Fe2Ni (Cmme), (110)-oriented surface, slab thickness = 5.8 Å; DFT-PBEsol; calculated VBM–CBM gap 0.00 eV
Hf4C3N (P4/mmm), B substituting for N, under +1.6% of biaxial strain in the (001) plane, 1 in 4; DFT-PBE; DOS within ~0.4 eV of E_F 0.165 states/eV per atom
In2Ga6Se5S3 (P3m1); DFT (LDA) (remark: doubtful: it includes the strain energy of another functional's geometry); ΔE_f -0.55 eV/atom
CuBiS2 (Pnma); DFT (LDA) (remark: doubtful: it includes the strain energy of another functional's geometry); ΔE_f -0.37 eV/atom; vs expt.: formation enthalpy = -138.2 kJ/mol (298 K, EMF)